PBEsol gives a neutral W vacancy in tetragonal SnRh6W (P4/mmm, No. 123) (32-atom cell) a DOS near E_F (about ±0.4 eV) of 0.897 states/eV per atom. BEEF-vdW predicts that orthorhombic Cu3Rh2CoZr3Si6 (F222, No. 22) has a DOS near E_F (about ±0.4 eV) of 0.552 states/eV per atom. r2SCAN-L predicts that a neutral Mo vacancy (next to 3 S and 3 Se) in trigonal MoTaS3Se (P3m1, No. 156) (36-atom cell) has a DOS near E_F (about ±0.4 eV) of 0.520 states/eV per atom. HSE12s predicts that Zr incorporated on the Ta sublattice (site 1 of 2) in hexagonal SnTa4C2As (P-6m2, No. 187) (1 in 16) has a DOS near E_F (about ±0.4 eV) of 0.339 states/eV per atom. HSE06 predicts that hexagonal MnZr3Sc3Sb2 (P-62m, No. 189) has a DOS near E_F (about ±0.4 eV) of 0.581 states/eV per atom, a degree of spin polarisation around E_F of 57.82 %, a G_Hill of 46.24 GPa, a Hill-averaged Young's modulus of 116.9 GPa, an elastic stiffness coefficient c11 of 152.4 GPa and an elastic stiffness coefficient c12 of 74.31 GPa. PBEsol gives tetragonal CaSi3 (I4/mmm, No. 139) a DOS near E_F (about ±0.4 eV) of 0.350 states/eV per atom. optPBE-vdW predicts that a neutral Nb vacancy in trigonal Nb2Ta4C3 (P31m, No. 157) (27-atom cell) has a DOS near E_F (about ±0.4 eV) of 0.447 states/eV per atom. HSE06 predicts that P incorporated on the S sublattice (site 3 of 3) in monoclinic SnTiS2Se2 (Cm, No. 8) (1 in 12) has a DOS near E_F (about ±0.4 eV) of 0.205 states/eV per atom. r2SCAN+SOC gives a neutral Y vacancy (next to 3 Sb and 3 Te) in triclinic Y6Sb2AsTe3 (P-1, No. 2) (36-atom cell) a DOS near E_F (about ±0.4 eV) of 0.320 states/eV per atom. PBEsol predicts that a neutral C interstitial in tetragonal PtIr3 (I4/mmm, No. 139) (32-atom cell) has a DOS near E_F (about ±0.4 eV) of 1.064 states/eV per atom. r²SCAN gives tetragonal Al5RhZr (P4/mmm, No. 123) a DOS near E_F (about ±0.4 eV) of 0.287 states/eV per atom. GAM predicts that LaYPt2 (Amm2) has a DOS near E_F (about ±0.4 eV) of 0.731 states/eV per atom. PBEsol predicts that a neutral Pd vacancy in cubic PdV2 (Fd-3m, No. 227) (24-atom cell) has a DOS near E_F (about ±0.4 eV) of 0.983 states/eV per atom. r2SCAN+SOC predicts that orthorhombic Mo6W5Ta (Immm, No. 71) has a DOS near E_F (about ±0.4 eV) of 0.433 states/eV per atom. optB88-vdW predicts that Ti4Pd4Zn (I4/mmm) has a DOS near E_F (about ±0.4 eV) of 0.994 states/eV per atom. LDA predicts that tetragonal InSc2MgN (P4/mmm, No. 123) has a DOS near E_F (about ±0.4 eV) of 0.293 states/eV per atom. PBEsol gives trigonal NiCo8MoTa2 (P3m1, No. 156) a DOS near E_F (about ±0.4 eV) of 1.340 states/eV per atom, a degree of spin polarisation around E_F of -17.45 % and a maximum site-projected spin moment of 1.016 μB. r2SCAN+rVV10 predicts that tetragonal NiCo2Ir (P4/mmm, No. 123) has a DOS near E_F (about ±0.4 eV) of 0.838 states/eV per atom, a degree of spin polarisation around E_F of -41.77 % and a maximum site-projected spin moment of 2.116 μB. BLYP gives hexagonal Hf8Ti (P6/mmm, No. 191) a DOS near E_F (about ±0.4 eV) of 1.089 states/eV per atom. LDA gives Si incorporated on the Al sublattice in monoclinic Al2Ni5Ge (C2/m, No. 12) (1 in 8) (remark: doubtful: the average over energy may be far from the value at the Fermi level itself, and can even change the other way) a DOS near E_F (about ±0.4 eV) of 0.560 states/eV per atom. PBEsol predicts that neutral Mg on the Pt site (12-fold site) in tetragonal SnPt5Mg (P4/mmm, No. 123) (28-atom cell) has a DOS near E_F (about ±0.4 eV) of 0.485 states/eV per atom. HSE06+D3(BJ) gives a neutral Hf-on-Pt antisite (site 1 of 2) in HfPt4Se10 (P-3m1) (45-atom cell) a DOS near E_F (about ±0.4 eV) of 0.104 states/eV per atom. PBEsol predicts that Hf incorporated on the Ti sublattice in tetragonal PtNb2Ti (P4_2/mmc, No. 131) (1 in 8) has a DOS near E_F (about ±0.4 eV) of 0.871 states/eV per atom. MS0 gives trigonal NbTa4VC6 (P3m1, No. 156) a DOS near E_F (about ±0.4 eV) of 0.343 states/eV per atom. SG4 gives Zr incorporated on the Ca sublattice (18-fold site) in monoclinic Sn2Au9Ca3 (C2/m, No. 12) (1 in 6) a DOS near E_F (about ±0.4 eV) of 0.418 states/eV per atom. HSE06 gives a substitutional vanadium dopant in hexagonal close-packed Ru (1 in 36) a DOS near E_F (about ±0.4 eV) of 0.629 states/eV per atom. HSE06 predicts that a neutral Nb vacancy (next to 3 C and 3 N) in hexagonal ordered Ta0.5Nb1.5CN (P-6m2, No. 187) (32-atom cell) has a DOS near E_F (about ±0.4 eV) of 0.246 states/eV per atom. v2-sregTM predicts that Pb incorporated on the Sn sublattice in hexagonal Sn2Pt4LaCa (P-6m2, No. 187) (1 in 8) has a DOS near E_F (about ±0.4 eV) of 0.502 states/eV per atom. WC gives Bi incorporated on the Si sublattice in ThSi2-type YSi2 (I4_1/amd, No. 141) (1 in 20) a DOS near E_F (about ±0.4 eV) of 0.418 states/eV per atom. r2SCAN+SOC predicts that a neutral N self-interstitial in monoclinic Zr8N7 (C2/m, No. 12) (30-atom cell) has a DOS near E_F (about ±0.4 eV) of 0.331 states/eV per atom. HSE06 gives rhombohedral Sn6Cu5Au (R-3, No. 148) a DOS near E_F (about ±0.4 eV) of 0.288 states/eV per atom. HSE06 predicts that C incorporated on the O sublattice (site 1 of 3) in orthorhombic Cu3Sr2O5 (Cmmm, No. 65) (5% C) (remark: doubtful: this method may have relaxed the cell to another structure than the given one) has a DOS near E_F (about ±0.4 eV) of 0.155 states/eV per atom.